Calculated properties

HSE12s predicts that Cu8Ru [I4/mmm, #139] has an atomic volume of 12 Å^3/atom.
DFT-PBEsol predicts that a neutral H interstitial in Ti2Si3C5 [Imm2] (50-atom cell) has a computed largest energy gap near the Fermi level of 0.918 eV and a computed E_LUMO − E_HOMO of 0.000 eV.
DFT (r2SCAN) gives GeSi2 [P2/m, #10] an a-axis length of 6.748 angstrom, a unit-cell parameter b of 3.901 angstrom and a unit-cell edge length c of 9.542 angstrom.
hybrid DFT (HSE06) predicts that a (100) slab of Co2BaGe2 [I4/mmm, #139] (5.9 Å thin film) has a N(E) within ~0.2 eV of EF of 0.217 states/eV per atom.